{"compound": "PbMgC2O6", "space_group": "R-3", "system": "lattice fixed to that of BaMgC2O6", "method": "HISS", "lowest optical-branch frequency at the BZ center (negative for an imaginary mode) [cm^-1]": 72.93}
{"compound": "Lu3CuO6", "space_group": "P-1", "system": "[100] axis strained uniaxially by +1%", "method": "MACE-MPA-0 (machine-learned potential)", "lowest optical-branch frequency at the BZ center (negative for an imaginary mode) [cm^-1]": 78.74}
{"compound": "Cd3ZnS3Te", "space_group": "P3m1", "system": "+1.5% biaxial strain in the (0001) plane", "method": "Stillinger-Weber (force field)", "lowest optical-branch frequency at the BZ center (negative for an imaginary mode) [cm^-1]": 48.40}
{"compound": "NbAs", "space_group": "I41md", "system": "+1.8% shear strain between [100] and [001]", "method": "LDA", "lowest optical-branch frequency at the BZ center (negative for an imaginary mode) [cm^-1]": 151.9}
{"compound": "As4S3O", "space_group": "P1", "system": "+1.5% biaxial strain parallel to (001)", "method": "r2SCAN+D3(BJ)", "lowest optical-branch frequency at the BZ center (negative for an imaginary mode) [cm^-1]": 56.59}
{"compound": "GeSi3", "space_group": "I-42d", "system": "+3% uniaxial strain along [100]", "method": "PBEsol", "lowest optical-branch frequency at the BZ center (negative for an imaginary mode) [cm^-1]": 108.5}
{"compound": "Ba2SrZr3O9", "space_group": "P3m1", "method": "PBEsol", "lowest optical-branch frequency at the BZ center (negative for an imaginary mode) [cm^-1]": -110.3, "⟨ε∞⟩": 4.833, "long-wavelength refractive index n∞ averaged over polarisation directions": 2.198, "double refraction (ne − no)": -0.002}
{"compound": "Pd2PtAl3", "space_group": "P4/mmm", "method": "HSE06", "lowest optical-branch frequency at the BZ center (negative for an imaginary mode) [cm^-1]": 68.72}
{"compound": "Rb2NaInCl4", "space_group": "P2/m", "method": "r²SCAN", "lowest optical-branch frequency at the BZ center (negative for an imaginary mode) [cm^-1]": 26.91, "⟨ε∞⟩": 2.807, "long-wavelength refractive index n∞ averaged over polarisation directions": 1.675}
{"compound": "HfZr2", "space_group": "P6/mmm", "method": "HISS", "lowest optical-branch frequency at the BZ center (negative for an imaginary mode) [cm^-1]": 99.31}
{"compound": "BaMg2P2O8", "space_group": "P-3", "method": "PET-MAD-S 1.6 (machine-learned potential)", "lowest optical-branch frequency at the BZ center (negative for an imaginary mode) [cm^-1]": 72.21}
{"compound": "GeSi9", "space_group": "R3m", "experiment": "Si0.9Ge0.1 (alloy, Fd-3m): thermal conductivity 10 W/(m K) (323 K, approximate value, thin film)", "method": "PBEsol", "lowest optical-branch frequency at the BZ center (negative for an imaginary mode) [cm^-1]": 68.46, "κl,avg (300 K) [W m⁻¹ K⁻¹]": 60.39, "κL perpendicular to c at 300 K [W m⁻¹ K⁻¹]": 71.18, "κL,c(300 K) [W m⁻¹ K⁻¹]": 38.83, "κl,avg (300 K, no isotope scattering) [W m⁻¹ K⁻¹]": 65.47}
{"compound": "Co4Pt5", "space_group": "I4/mmm", "method": "MACE-MPA-0 (machine-learned potential)", "lowest optical-branch frequency at the BZ center (negative for an imaginary mode) [cm^-1]": 81.66}
{"compound": "FeCoNi2", "space_group": "P4/mmm", "system": "-1% biaxial strain parallel to (001)", "method": "MACE-MPA-0 (machine-learned potential)", "lowest optical-branch frequency at the BZ center (negative for an imaginary mode) [cm^-1]": 181.1}
{"compound": "alpha-tungsten hexachloride", "system": "under 2 GPa pressure", "method": "rVV10", "lowest optical-branch frequency at the BZ center (negative for an imaginary mode) [cm^-1]": 92.09}
{"compound": "LiAuH2", "space_group": "R-3m", "method": "PBEsol", "lowest optical-branch frequency at the BZ center (negative for an imaginary mode) [cm^-1]": 239.6}
{"compound": "Sc2AuIn", "space_group": "P4/mmm", "system": "under 1 GPa pressure", "method": "PBEsol", "lowest optical-branch frequency at the BZ center (negative for an imaginary mode) [cm^-1]": 76.92}
{"compound": "CN2OS2", "space_group": "P212121", "method": "r2SCAN+D3(BJ)", "lowest optical-branch frequency at the BZ center (negative for an imaginary mode) [cm^-1]": 43.57}
{"compound": "Sc3CuAl2", "space_group": "P4/mmm", "method": "SevenNet-l3i5 (machine-learned potential)", "lowest optical-branch frequency at the BZ center (negative for an imaginary mode) [cm^-1]": 94.80}
{"compound": "BeHg3Se2Te2", "space_group": "Pmm2", "method": "PBEsol", "lowest optical-branch frequency at the BZ center (negative for an imaginary mode) [cm^-1]": 11.65}
{"compound": "NbRuAl", "space_group": "P-6m2", "method": "r²SCAN", "lowest optical-branch frequency at the BZ center (negative for an imaginary mode) [cm^-1]": -114.6}
{"compound": "TlSbBr6", "space_group": "C2/m", "method": "PET-MAD-S 1.6 (machine-learned potential)", "remark": "doubtful: it relaxed to a cell whose proportions differ from the given one's by over 8%", "lowest optical-branch frequency at the BZ center (negative for an imaginary mode) [cm^-1]": 15.42}
{"compound": "LiAg2Si", "space_group": "Fm-3m", "system": "lattice fixed to that of LiCu2Si", "method": "PET-OMat-S (machine-learned potential)", "lowest optical-branch frequency at the BZ center (negative for an imaginary mode) [cm^-1]": 181.0}
{"compound": "YSc5WO12", "space_group": "P1", "system": "-2% biaxial strain parallel to (001)", "method": "PBEsol", "lowest optical-branch frequency at the BZ center (negative for an imaginary mode) [cm^-1]": 131.3, "⟨ε∞⟩": 5.171, "long-wavelength refractive index n∞ averaged over polarisation directions": 2.274}
{"compound": "Sc2MnNi2Sn", "space_group": "P-3m1", "method": "MACE-MPA-0 (machine-learned potential)", "lowest optical-branch frequency at the BZ center (negative for an imaginary mode) [cm^-1]": 88.50}
{"compound": "Zn4SnGeO8", "space_group": "F-43m", "method": "PET-MAD-S 1.6 (machine-learned potential)", "lowest optical-branch frequency at the BZ center (negative for an imaginary mode) [cm^-1]": 99.84, "κl,avg (300 K) [W m⁻¹ K⁻¹]": 7.200, "κl,avg (300 K, no isotope scattering) [W m⁻¹ K⁻¹]": 7.308}
{"compound": "VPt", "space_group": "P4/mmm", "method": "HSE06", "lowest optical-branch frequency at the BZ center (negative for an imaginary mode) [cm^-1]": 177.1}
{"compound": "Mg2ZrN2", "space_group": "P-3m1", "system": "[0001] axis strained uniaxially by -3%", "method": "HSE06", "lowest optical-branch frequency at the BZ center (negative for an imaginary mode) [cm^-1]": 170.8}
{"compound": "Hf3CN2", "space_group": "I4/mmm", "method": "SevenNet-l3i5 (machine-learned potential)", "lowest optical-branch frequency at the BZ center (negative for an imaginary mode) [cm^-1]": 108.4}
{"compound": "SrYZn2Ga2", "space_group": "P-3m1", "method": "LDA", "lowest optical-branch frequency at the BZ center (negative for an imaginary mode) [cm^-1]": 89.26}
{"compound": "chalcopyrite AgInS2", "space_group": "I-42d", "method": "HSE06", "lowest optical-branch frequency at the BZ center (negative for an imaginary mode) [cm^-1]": 38.92}
{"compound": "CaCsSCl", "space_group": "R3m", "method": "r2SCAN+rVV10", "lowest optical-branch frequency at the BZ center (negative for an imaginary mode) [cm^-1]": 75.29}